Simulation summary

* Ni2CuAl (space group I4/mmm), (100)-oriented surface, thickness t = 5.6 Å: DFT-HSE06 calculated E_g 0.00 eV
* Hf2Ta2S5Se3 (space group P3m1): optB88-vdW electronic density of states near the Fermi level (within about 0.4 eV) 0.356 states/eV per atom